{"compound": "monoclinic ScCuSe₂", "space_group": "C2/m", "method": "hybrid DFT (HSE06)", "formation energy per atom [eV/atom]": -1.34}
{"compound": "orthorhombic Hf₃Ti₂NbCoSb₂", "space_group": "Amm2", "method": "DFT (r2SCAN)", "formation energy per atom [eV/atom]": -0.42}
{"compound": "monoclinic MnGeCl₄", "space_group": "C2/m", "method": "rVV10", "formation energy per atom [eV/atom]": -1.12}
{"compound": "tetragonal VFePtPd", "space_group": "I4̄m2", "method": "SevenNet-l3i5 (machine-learned potential)", "formation energy per atom [eV/atom]": -0.25}